Computed values

the gas-phase ligand exchange PtH(CH3)(cod) + BH3 → PtH2(cod) + BH2CH3, cod: 1,5-cyclooctadiene by PBE0-D3(BJ)//ωB97X-D3(BJ) (remark: not checked against measurements) → ΔH of reaction at 298 K -59.2 kJ/mol
homogeneous gas-phase ligand metathesis RhCl3 + SiH3N(CH3)2 → Rh(N(CH3)2)Cl2 + SiH3Cl by ωB97M-V//ωB97X-D3(BJ) (remark: not checked against measurements; a ground state's spin is unsure) → ΔH of reaction at 298 K -85.2 kJ/mol, ΔG$_r$ at 1 bar and 100 °C -87.4 kJ/mol, ΔG$_r$ at 1 bar and 200 °C -87.6 kJ/mol, ΔG$_r$ at 1 bar and 300 °C -87.7 kJ/mol, ΔG$_r$ at 1 bar and 400 °C -87.8 kJ/mol
the gas-phase protolysis BBr3 + CH3C(O)OH → BBr2OC(CH3)(O) + HBr by ωB97M-V//ωB97X-D3(BJ) → ΔH of reaction at 298 K -31.0 kJ/mol, ΔG$_r$ at 1 bar and 100 °C -27.4 kJ/mol, ΔG$_r$ at 1 bar and 200 °C -26.1 kJ/mol, ΔG$_r$ at 1 bar and 300 °C -24.8 kJ/mol, ΔG$_r$ at 1 bar and 400 °C -23.6 kJ/mol
gas-phase reaction Hf(MeCp)2(CH3)2 + cyclo[NHSiH2NHSiH2] → Hf(NHSiH2NHSiH2CH3)(MeCp)2(CH3), second reactant: a molecular model of a silazane ring of two Si; surface modeled: silicon nitride by PW6B95-D3(BJ)//ωB97X-D3(BJ) (remark: not checked against measurements; a structure keeps a stray imaginary mode) → ΔH of reaction at 298 K -155.5 kJ/mol
gas-phase abstraction pathway from Nb(CH$_3$)$_3$Cl$_2$ + O to Nb(CH$_2$)(CH$_3$)$_2$Cl$_2$ + OH by r2SCAN-D4//ωB97X-D3(BJ) (remark: the same calculation in ωB97M-V missed its lab check on transition metals' reaction enthalpies; a species has a lower, rearranged form) → ΔH of reaction at 298 K -49.1 kJ/mol
homogeneous gas reaction Ti(CH$_3$)Cl$_3$ + SiF$_2$ → Ti(SiF$_2$CH$_3$)Cl$_3$ (bond insertion) by PBE0-D3(BJ)//ωB97X-D3(BJ) (remark: the same calculation in ωB97M-V missed its lab check on transition metals' reaction enthalpies) → ΔH of reaction at 298 K -146.6 kJ/mol
exchange reaction MoO$_2$(C$_2$H$_5$)Cl(g) + Zn(C$_2$H$_5$)$_2$(g) → MoO$_2$(C$_2$H$_5$)$_2$(g) + Zn(C$_2$H$_5$)Cl(g) by r2SCAN-D4//ωB97X-D3(BJ) (remark: not checked against measurements) → ΔH of reaction at 298 K -23.8 kJ/mol
the gas-phase reaction RhF6 → RhF5 + F by CCSD(T)//PBE0-D3(BJ) (remark: not checked against measurements; the program warned about an electronic state) → molar reaction enthalpy at 298 K 170.2 kJ/mol
homogeneous gas-phase protolytic reaction between TaI$_5$ and CH$_3$SH producing Ta(CH$_3$S)I$_4$ and HI by PBE0-D3(BJ)//ωB97X-D3(BJ) (remark: the same calculation in ωB97M-V missed its lab check on transition metals' reaction enthalpies) → ΔH of reaction at 298 K 7.2 kJ/mol
protolysis SnCl2 + (CH3)2NNH2 → Sn(CH3N(CH3)NH)Cl + HCl (gas phase) by r2SCAN-D4//ωB97X-D3(BJ) → ΔH of reaction at 298 K 69.4 kJ/mol
exchange reaction WHF$_5$(g) + AlH$_3$(g) → WH$_2$F$_4$(g) + AlH$_2$F(g) by ωB97M-V//ωB97X-D3(BJ) (remark: not checked against measurements) → ΔH of reaction at 298 K -99.8 kJ/mol, ΔG$_r$ at 1 bar and 100 °C -101.7 kJ/mol, ΔG$_r$ at 1 bar and 200 °C -102.4 kJ/mol, ΔG$_r$ at 1 bar and 300 °C -103.0 kJ/mol, ΔG$_r$ at 1 bar and 400 °C -103.7 kJ/mol
the gas-phase silylation SiF4 + Si2Cl6 → SiCl3SiF3 + SiCl3F by r2SCAN-D4//ωB97X-D3(BJ) (remark: not checked against measurements) → ΔH of reaction at 298 K 22.0 kJ/mol
homogeneous gas-phase protolytic reaction between Al(C$_2$H$_5$)$_2$I and HI producing Al(C$_2$H$_5$)I$_2$ and C$_2$H$_6$ by PBE0-D3(BJ)//ωB97X-D3(BJ) → ΔH of reaction at 298 K -155.5 kJ/mol
exchange reaction In(CH$_3$)$_3$(g) + GeH$_4$(g) → InH(CH$_3$)$_2$(g) + GeH$_3$CH$_3$(g) by CCSD(T)//ωB97X-D3(BJ) (remark: not checked against measurements) → ΔH of reaction at 298 K -4.8 kJ/mol
gas-phase ligand exchange Cu(P(CH3)3)Cp + Al(CH3)3 → Cu(P(CH3)3)(CH3) + Al(CH3)2Cp by PW6B95-D3(BJ)//ωB97X-D3(BJ) (remark: not checked against measurements) → ΔH of reaction at 298 K 57.8 kJ/mol
homogeneous gas-phase protolytic reaction between Nb(NH$_2$)$_3$Cl$_2$ and NH$_3$ producing Nb(NH$_2$)$_4$Cl and HCl by ωB97M-V//ωB97X-D3(BJ) (remark: this method missed its lab check on transition metals' reaction enthalpies) → ΔH of reaction at 298 K 60.7 kJ/mol, ΔG$_r$ at 1 bar and 100 °C 66.4 kJ/mol, ΔG$_r$ at 1 bar and 200 °C 67.4 kJ/mol, ΔG$_r$ at 1 bar and 300 °C 68.2 kJ/mol, ΔG$_r$ at 1 bar and 400 °C 68.8 kJ/mol
gas-phase abstraction Mo((CH3)3CN)2(N(CH3)2)2 + H → Mo((CH3)3CN)2(CH3NCH2)(N(CH3)2) + H2 by PBE0-D3(BJ)//ωB97X-D3(BJ) (remark: the same calculation in ωB97M-V missed its lab check on transition metals' reaction enthalpies) → ΔH of reaction at 298 K -61.3 kJ/mol
the gas-phase insertion SnCl2 + SiCl2 → Sn(SiCl3)Cl by ωB97M-V//ωB97X-D3(BJ) → ΔH of reaction at 298 K -97.5 kJ/mol, ΔG$_r$ at 1 bar and 100 °C -37.2 kJ/mol, ΔG$_r$ at 1 bar and 200 °C -19.9 kJ/mol, ΔG$_r$ at 1 bar and 300 °C -2.6 kJ/mol, ΔG$_r$ at 1 bar and 400 °C 14.6 kJ/mol
gas-phase protolysis Ru(CH3)Cp(CO)2 + HCOOH → Ru(HCOO)Cp(CO)2 + CH4 by ωB97M-V//ωB97X-D3(BJ) (remark: this method missed its lab check on transition metals' reaction enthalpies) → ΔH of reaction at 298 K -61.3 kJ/mol, ΔG$_r$ at 1 bar and 100 °C -48.8 kJ/mol, ΔG$_r$ at 1 bar and 200 °C -45.2 kJ/mol, ΔG$_r$ at 1 bar and 300 °C -41.5 kJ/mol, ΔG$_r$ at 1 bar and 400 °C -37.7 kJ/mol
gas-phase protolysis TaH2Cp2I + HI → TaHCp2I2 + H2 by PBE0-D3(BJ)//ωB97X-D3(BJ) (remark: the same calculation in ωB97M-V missed its lab check on transition metals' reaction enthalpies) → ΔH of reaction at 298 K -71.6 kJ/mol
formation of CrO(BCl$_2$O)Cl$_3$ from CrO$_2$Cl$_2$ and BCl$_3$ via gas-phase addition by r2SCAN-D4//ωB97X-D3(BJ) (remark: not checked against measurements) → ΔH of reaction at 298 K 31.2 kJ/mol
homogeneous gas-phase protolytic reaction between Mo(CH$_3$O)$_2$Cl$_2$ and CH$_3$OH producing Mo(CH$_3$O)$_3$Cl and HCl by PW6B95-D3(BJ)//ωB97X-D3(BJ) (remark: the same calculation in ωB97M-V missed its lab check on transition metals' reaction enthalpies) → ΔH of reaction at 298 K 26.0 kJ/mol
homogeneous gas-phase protolytic reaction between Hf(CH$_3$O)$_2$Cl$_2$ and CH$_3$OH producing Hf(CH$_3$O)$_3$Cl and HCl by CCSD(T)//ωB97X-D3(BJ) (remark: the same calculation in ωB97M-V missed its lab check on transition metals' reaction enthalpies) → ΔH of reaction at 298 K 20.5 kJ/mol
the gas-phase silylation Al(CH3)2Cl + Si2Cl6 → Al(SiCl3)(CH3)2 + SiCl4 by PW6B95-D3(BJ)//ωB97X-D3(BJ) (remark: not checked against measurements) → ΔH of reaction at 298 K 67.5 kJ/mol
CrO$_2$Cl$_2$ + CH$_3$ → CrO$_2$Cl + CH$_3$Cl (abstraction, gas phase) by PW6B95-D3(BJ)//ωB97X-D3(BJ) (remark: the same calculation in ωB97M-V missed its lab check on transition metals' reaction enthalpies) → ΔH of reaction at 298 K -81.2 kJ/mol
gas-phase ligand exchange Rh(acac)(cod) + AlCl3 → Rh(cod)Cl + Al(acac)Cl2, acac: acetylacetonate, cod: 1,5-cyclooctadiene by ωB97M-V//ωB97X-D3(BJ) (remark: not checked against measurements) → ΔH of reaction at 298 K -84.2 kJ/mol, ΔG$_r$ at 1 bar and 100 °C -90.9 kJ/mol, ΔG$_r$ at 1 bar and 200 °C -92.7 kJ/mol, ΔG$_r$ at 1 bar and 300 °C -94.5 kJ/mol, ΔG$_r$ at 1 bar and 400 °C -96.3 kJ/mol
Sc(N(CH$_3$)$_2$)3(g) + N$_2$H$_4$(g) → Sc(N(CH$_3$)$_2$)2(NH$_2$NH)(g) + HN(CH$_3$)$_2$(g) by PW6B95-D3(BJ)//ωB97X-D3(BJ) (remark: the same calculation in ωB97M-V missed its lab check on transition metals' reaction enthalpies) → ΔH of reaction at 298 K -50.6 kJ/mol
gas-phase reaction Hf(CH3)2Cp2 + Si(OH)3(Si(OH)3) → Hf(Si(OH)3)(CH3)2Cp + Si(OH)3(cyclo[CHCHCHCHCH]), second reactant: a molecular model of an oxygen vacancy, which is an Si-Si bond; surface modeled: silica by ωB97M-V//ωB97X-D3(BJ) (remark: not checked against measurements; the new group bends back onto the metal, which a surface may not allow) → ΔH of reaction at 298 K 153.6 kJ/mol, ΔG$_r$ at 1 bar and 100 °C 141.6 kJ/mol, ΔG$_r$ at 1 bar and 200 °C 138.7 kJ/mol, ΔG$_r$ at 1 bar and 300 °C 135.7 kJ/mol, ΔG$_r$ at 1 bar and 400 °C 132.7 kJ/mol
homogeneous gas reaction in which RhCl(PF3) oxidatively adds CH3OH to afford RhH(CH3O)Cl(PF3) by PW6B95-D3(BJ)//ωB97X-D3(BJ) (remark: the same calculation in ωB97M-V missed its lab check on transition metals' reaction enthalpies) → ΔH of reaction at 298 K -33.1 kJ/mol
the gas-phase ligand exchange PtF6 + GeH4 → PtHF5 + GeH3F by PW6B95-D3(BJ)//ωB97X-D3(BJ) (remark: not checked against measurements; a species has a lower, rearranged form; strong spin-orbit coupling is left out) → ΔH of reaction at 298 K -156.0 kJ/mol
silyl-transfer reaction MoCl$_4$ + Si$_2$Cl$_6$ → Mo(SiCl$_3$)Cl$_3$ + SiCl$_4$ in the gas phase by r2SCAN-D4//ωB97X-D3(BJ) (remark: not checked against measurements) → ΔH of reaction at 298 K -11.7 kJ/mol
the gas-phase ligand exchange ZrF4 + Al(N(CH3)2)3 → Zr(N(CH3)2)F3 + Al(N(CH3)2)2F by ωB97M-V//ωB97X-D3(BJ) (remark: not checked against measurements) → ΔH of reaction at 298 K -0.6 kJ/mol, ΔG$_r$ at 1 bar and 100 °C -15.9 kJ/mol, ΔG$_r$ at 1 bar and 200 °C -19.6 kJ/mol, ΔG$_r$ at 1 bar and 300 °C -23.2 kJ/mol, ΔG$_r$ at 1 bar and 400 °C -26.8 kJ/mol